DFT results

Within r²SCAN+rVV10, monoclinic C₁₀H₁₀Br₂N₂Pd (space group C2/m) (-1% (100) biaxial strain) is found to have an energy relative to the unstrained cell of 0.195 meV/atom and a mean in-plane stress, positive in tension of -0.249 GPa.
Within LDA, trigonal AgAlS₂ (silver aluminum sulfide) (space group P3m1) (+4.5% shear, axes [1-100] and [0001]) is found to have a hole mass (harmonic mean over directions) of 0.676 m_e, an energy relative to the unstrained cell of 2.292 meV/atom and a shear stress of 0.942 GPa.